DFT results

RhCuTe4 (space group P2/m, monoclinic) was studied in HSE06 hybrid DFT, where its DOS within ~0.2 eV of E_F equals 0.224 states/eV per atom.

Within DFT (PBEsol), In2GaAlP4 (space group I-4, tetragonal) is found to have a direction-averaged optical dielectric constant of 10.24 and a static refractive index n(0) averaged over directions of 3.200.

Sr2Ru4Ge2AsP (space group Amm2, orthorhombic) (+2% biaxial strain parallel to (100), zero out-of-plane strain) was studied in r2SCAN meta-GGA (remark: without LO-TO splitting), where its highest Γ-point phonon frequency equals 375 cm-1.

In2Al3As3P2 (space group R3m, rhombohedral) (+1% biaxial strain parallel to (0001), zero out-of-plane strain) was studied in DFT (PBEsol) (remark: doubtful), where its ε_s equals 13.

Within r2SCAN+rVV10, SrPdAlSi2 (space group I-4m2, tetragonal) is found to have an atomic volume of 18 A^3/atom.

LaMg6In2 (space group P4/mmm) (on the lattice of SrMg6In2) was studied in DFT (PBEsol), where its DOS within ~0.2 eV of E_F equals 0.465 states/eV per atom.

MgMoPd6 (space group P4/mmm) was studied in PET-OMAD-S (machine-learned potential) (remark: without LO-TO splitting), where its highest Γ-point phonon frequency equals 256 cm-1.

BaAu2HfSe3S (space group P1) (on the lattice of BaAg2HfSe3S) was studied in r2SCAN meta-GGA, where its lowest optical phonon frequency at Γ (imaginary shown as negative) equals 34.69 cm-1, its direction-averaged optical dielectric constant equals 7.179 and its static refractive index n(0) averaged over directions equals 2.679.